r²SCAN gives neutral antisite sulfur on the chromium sublattice in Cr₂AgS₄ (space group I4₁/amd, tetragonal) (28-atom cell) an average outward relaxation of the first-neighbor shell around the defect of -0.005 Å and a maximum host-atom displacement of 0.029 Å. r²SCAN predicts that a neutral yttrium vacancy defect in Y₃ScO (space group Pm-3m, cubic) (35-atom cell) has an average outward relaxation of the first-neighbor shell around the defect of 0.246 Å and a maximum host-atom displacement of 0.246 Å. r²SCAN gives a neutral indium vacancy defect (site 4 of 4) in ordered In₀.₅Al₀.₅P₀.₁₂₅As₀.₈₇₅ (space group R3m, rhombohedral) (48-atom cell) an average outward relaxation of the first-neighbor shell around the defect of -0.320 Å and a maximum host-atom displacement of 0.396 Å. r²SCAN gives a neutral iodine vacancy defect in Rb₂ThCl₂I₄ (space group C2/m, monoclinic) (36-atom cell) an average outward relaxation of the first-neighbor shell around the defect of 0.137 Å and a maximum host-atom displacement of 0.778 Å.